Simulation summary

SiC [Cm], (010) surface, 5.6 Å film; DFT-PBE; electron work function 4.8 eV; vs measured: SiC (6H, P63mc): work function 4.7 eV (300 K, n-type)
NaTaN$_2$ [R-3m], V$_{\mathrm{N}}^{0}$, 28-atom cell, from the pure elements; DFT-r2SCAN; formation enthalpy 3.5 eV
γ-Ni$_2$SiO$_4$, Sn$_{\mathrm{Si}}$, 1 in 4; DFT (LDA) (remark: doubtful: it includes the strain energy of another functional's geometry); substitution energy E$_{sub}$ 4.1 eV
ZnSiO$_3$ [P-1], V$_{\mathrm{Zn}}^{0}$, 30-atom cell; PBEsol+D3(BJ) (remark: doubtful: the moment doesn't fit the electron count, so bands are partly filled on this k-mesh); cell spin magnetic moment 1.239 μ_B; maximum local spin moment 0.116 μ_B
InGaSe$_2$ [P3m1], 2D sheet, 1 layer; PET-OMat-S (machine-learned potential) (remark: doubtful: it includes the strain energy of another functional's geometry); formation enthalpy -0.5 eV atom⁻¹
B2 FeRh [Pm-3m], (110)-oriented surface, 8.5 Å film; optB88-vdW (remark: doubtful: it includes the strain energy of another functional's geometry); specific surface energy 2.2 J/m2
HgZnSSe [P3m1], (11-20)-oriented surface, 6.0 Å film; PW91 (remark: doubtful: it includes the strain energy of another functional's geometry); specific surface energy 0.1 J/m2
Tl$_2$O [R-3m], 2D sheet, 4 layers; PBEsol+D3(BJ); EA 3.8 eV
MgZnCd2F8 [Immm]; PET-MAD-S 1.6+D3(BJ) (machine-learned potential); highest Γ-point phonon frequency of the simulation cell 509.1 cm⁻¹; mixing enthalpy with respect to Cmmm MgCdF$_4$ and Cmmm ZnCdF$_4$ 0.808 meV atom⁻¹
WMoGe$_2$Si$_2$ [Amm2]; DFT-PBE; lattice constant a 4.640 angstrom; b 4.647 angstrom; c lattice constant 8.074 angstrom
CoPtNiAl$_3$ [Amm2], (010)-oriented surface, 6.2 Å film; SevenNet-l3i5 (machine-learned potential); specific surface energy 1.3 J/m2
NaOH [Pbcm], V$_{\mathrm{O}}^{0}$, 24-atom cell, from the pure elements; DFT-r2SCAN (remark: doubtful: it includes the strain energy of another functional's geometry); formation enthalpy 4.0 eV